Simulation summary

[WC] Sn6Ge3Pb2Si in C2 (remark: doubtful: it includes the strain energy of another functional's geometry): formation energy referenced to the P-4m2 phases of Sn2GeSi and Sn2GePb = 6.111 meV/atom
[WC] Sn6Ge3PbSi2 in C2 (remark: doubtful: it includes the strain energy of another functional's geometry): formation energy referenced to the P-4m2 phases of Sn2GeSi and Sn2GePb = 4.941 meV/atom